{"formula": "CuSc4Mg3", "sg": "No. 123", "case": "neutral V_Mg (12-fold site), periodic cell with 32 atoms", "xc": "optPBE-vdW", "density of states within about 0.4 eV of the Fermi level [states/eV per atom]": 1.178}